HSE06 run on ordered Cd0.875Hg0.125Se0.125Te0.875 in #160 finished: calculated energy band gap = 0.94 eV
SOGGA run on ZnVO3 in #15, in the ferromagnetic phase finished: calculated energy band gap = 0.00 eV
LDA run on C4H10N2S4 in P21/c, at 6 GPa finished: calculated energy band gap = 0.00 eV
HSE06 run on Ca2RuCoSn4 in #38, +1% equibiaxial strain in (001) finished: calculated energy band gap = 0.00 eV
PBEsol+DMFT run on LaMnPtGe2 in #119, -3% equibiaxial strain in (001) finished: calculated energy band gap = 0.00 eV
PBEsol run on pyrochlore La2Sn2O7, [001], [110] shear strain component = +2.25% finished: calculated energy band gap = 2.83 eV [experimental value: unstrained La2Sn2O7 (cubic, Fd-3m): optical gap = 3.93 eV (hydrothermal powder, 13 nm crystallites, from absorption edge, UV-vis diffuse reflectance)]
SCAN run on BaCu2TiS4 in #23, external pressure of 4.5 GPa finished: calculated energy band gap = 0.60 eV
B3LYP run on CoTeI in #11 finished: calculated energy band gap = 1.44 eV
CAM-B3LYP run on C12H18P2O5 in P1, at 1.5 GPa finished: calculated energy band gap = 4.97 eV
r2SCAN run on Co4Ga3Sn in #123, +0.75% uniaxial deformation along [100] finished: calculated energy band gap = 0.00 eV
HISS run on C4F6 in #166, +3% equibiaxial strain in (0001) finished: calculated energy band gap = 8.55 eV
BEEF-vdW run on Y3Rh2ZnAu2 in #40, [100], [001] shear strain component = +3% finished: calculated energy band gap = 0.00 eV
LDA run on Pb2CdS2Se in #44 finished: calculated energy band gap = 0.25 eV
revPBE0 run on Rb2K2AuBr2Cl in #10, +1.2% equibiaxial strain in (001) finished: calculated energy band gap = 4.59 eV
PBEsol+D3(BJ) run on C10H4Cl2N2S in #2 finished: calculated energy band gap = 1.63 eV
HSE03 run on ZrSiTe, 2D sheet finished: calculated energy band gap = 0.00 eV
PBEsol+D3(BJ) run on α-tetrathiafulvalene (C6H4S4) in P21/c, at 4 GPa finished: calculated energy band gap = 0.86 eV
TPSS run on BaBiSeS in #160, cell parameters taken from CaBiSeS finished: calculated energy band gap = 0.00 eV
WC run on Sr3SnHf2O9 in #123, external pressure of 1.5 GPa finished: calculated energy band gap = 3.07 eV
LC-ωPBE run on PbCd3S4 in #6, +0.75% equibiaxial strain in (001) finished: calculated energy band gap = 6.24 eV
r2SCAN run on Hg2Zn3Se5 in R3m finished: calculated energy band gap = 0.20 eV
PBEsol+DMFT run on TiCo2Al2 in #160, -3% uniaxial deformation along [0001] finished: calculated energy band gap = 0.00 eV
HSE06 run on MgMnTeO6 in #149, external pressure of 8 GPa (remark: not the ground state) finished: calculated energy band gap = 3.74 eV
WC run on Ag2Cr3TaS8 in #166, parallel (FM) spin order finished: calculated energy band gap = 0.00 eV